Calculated properties

- gaseous Si(NCO)4⁻, doublet, anion of: tetrakis(isocyanato)silane: ωB97X-D3(BJ) zero-point energy 1.484 eV
- elementary step SiClF2* + * → SiF2* + Cl* on C54-TiSi2(111) with Si termination: harmonic transition-state theory on rev-vdW-DF2 (remark: this method missed its lab check on barriers; the saddle has no imaginary mode on a rigid slab) log10 of the forward rate constant in s⁻¹ (200 °C) 9.6, log10 of the forward rate constant in s⁻¹ (300 °C) 10.2, log10 of the forward rate constant in s⁻¹ (400 °C) 10.5, log10 of the backward rate constant in s⁻¹ (300 °C, per site at unit coverages) 11.6
- amorphous In-Ga oxide (In:Ga = 1:1), In atom (bonded to 6 O; 3.42 Å from the defect) at an O vacancy holding one H (charge +1; as H on metal; the missing O was bonded to 3 In; nearest metals In at 2.0 Å, In at 2.1 Å, In at 2.5 Å, Ga at 3.2 Å and In at 3.5 Å): HSE06 on r2SCAN geometries (remark: such values missed their lab check, which had only other elements; a learned potential made the glass) quadrupole coupling C_Q of ¹¹⁵In -453 MHz
- CoSi(100) surface reaction SiCl3N(C(CH3)(NCH(CH3)2))(CH(CH3)2) → SiCl2N(C(CH3)(NCH(CH3)2))(CH(CH3)2) + Cl (Co/Si termination, all species adsorbed): optB88-vdW//rev-vdW-DF2 (remark: the same calculation in rev-vdW-DF2 missed its lab check) energy of the transition state relative to the gas-phase reactant -0.55 eV
- Ti-doped In2O3 (Ia-3, 6.25% of In sites substituted, 1.9×10²¹ cm⁻³), periodically repeated neutral dopants, site with 6 O neighbors and point symmetry 2, r2SCAN lattice constants of the pristine host, no SOC: HSE06 on r2SCAN geometries (remark: this method missed its lab check; another form is close in energy, and other methods may prefer it) rise of the absorption edge (undoped host with as many electrons in rigid bands) 1.735 eV, optical effective mass (undoped host with as many electrons in rigid bands) 0.440 m_e, unscreened plasma energy (undoped host with as many electrons in rigid bands) 2.45 eV
- a free-standing (110) film of 8 cation layers cut from polar orthorhombic (Pca21) Hf0.5Zr0.5O2, polar axis c, Hf and Zr in alternate planes, with 3 × (O added as a peroxide) on each face per 37 Å² cell: r2SCAN+rVV10 (remark: not checked against measurements) mean bond length of O bound to 3 cations (at the face with the lower vacuum level) 2.07 Å, mean Bader charge of O bound to 3 cations (at the face with the lower vacuum level) -1.31 e, mean bond length of peroxide O bound to 1 cation (at the face with the lower vacuum level) 2.03 Å, mean Bader charge of peroxide O bound to 1 cation (at the face with the lower vacuum level) -0.52 e, mean bond length of peroxide O bound to 2 cations (at the face with the lower vacuum level) 2.21 Å, mean Bader charge of peroxide O bound to 2 cations (at the face with the lower vacuum level) -0.67 e
- Rh(211) with adsorbed BH: rev-vdW-DF2 (remark: this method missed its lab check) formation energy (against BH3(g) and H2(g)) -2.41 eV
- wurtzite-structure AlN with 41.7% of its cation sites occupied by Sc, (0001) layer under equibiaxial strain of -3%, one Al28Sc20N48 special quasi-random cell, domain-wall-free polarity inversion through the h-BN-like layered structure: HSE06 on r2SCAN+rVV10 geometries calculated band gap (at the transition state) 2.37 eV
- HCOO* on Ir(211), lateral cell area: 1.09 nm²: rev-vdW-DF2 (remark: lies above a mixture of thinner and denser layers in rev-vdW-DF2) work function (6.4 per nm²) 3.85 eV, mean Bader charge per adsorbate (6.4 per nm²) -0.51 e
- rupture of the silicon–silicon bond in a Si(SiH3)(OH)2-SiH3 cluster representing silicon by HF together with acetic acid in aqueous medium, reactants plus 3 explicit H2O, preformed etchant complex conc. 1 M, associative mechanism: ωB97M-V/C-PCM//B3LYP-D4 (remark: this method missed its lab check) Gibbs energy barrier at 25 °C (largest rise from the reactants or any minimum reached first) 80.4 kJ/mol, log10 of the Eyring rate per bond in s⁻¹ (25 °C, 1 mol/L of preassociated etchant) -1.3
- gas-phase dissociation CH2FCH2⁻ (in loosely held pieces) → CH2F + CH2⁻, parent molecule: 2-fluoroethyl radical: ωB97M-V//ωB97X-D3(BJ) (remark: not checked against measurements) dissociation energy at 0 K 5.45 eV
- RuAl(110) (clean surface), C atom (in C4H10AlO; bonded to H, O and 2 C) of reacted AlMe2(OiPr) (split into C4H10AlO (on Al and Ru) and CH3 (on Ru)), coverage 1.00 × 10¹⁴ cm⁻²: r2SCAN ΔSCF on r2SCAN+rVV10 geometries (remark: not checked against measurements; other products may be lower) core-level C 1s binding-energy shift (relative to C bonded to H, O and 2 C in gaseous AlMe2(OiPr), after adding the adsorbate-free surface's work function) -0.50 eV, initial-state part of the C 1s shift (relative to C bonded to H, O and 2 C in gaseous AlMe2(OiPr), after adding the adsorbate-free surface's work function) 1.58 eV, final-state (screening) part of the C 1s shift (relative to C bonded to H, O and 2 C in gaseous AlMe2(OiPr), after adding the adsorbate-free surface's work function) -2.08 eV